Calculations on amorphous Sn52Zn28Ge20 oxide with r2SCAN+rVV10 (remark: a learned potential made the glass; this method failed its lab check; its conductivities tend to be low) yield an Allen–Feldman thermal conductivity κAF at T = 100 K of 0.420 W m-1 K-1, an Allen–Feldman thermal conductivity κAF at T = 150 K of 0.556 W m-1 K-1, an Allen–Feldman thermal conductivity κAF at T = 200 K of 0.648 W m-1 K-1, an Allen–Feldman thermal conductivity κAF at T = 250 K of 0.713 W m-1 K-1, an Allen–Feldman thermal conductivity κAF at T = 400 K of 0.814 W m-1 K-1 and an Allen–Feldman thermal conductivity κAF at T = 500 K of 0.845 W m-1 K-1. Calculations on non-crystalline germanium-arsenic-tellurium-selenium (23 at.% Ge, 18 at.% As, 18 at.% Te and 41 at.% Se) with r2SCAN+rVV10 (remark: a learned potential made the glass; this method failed its lab check; its conductivities tend to be low) yield an Allen–Feldman thermal conductivity κAF at T = 600 K of 0.138 W m-1 K-1.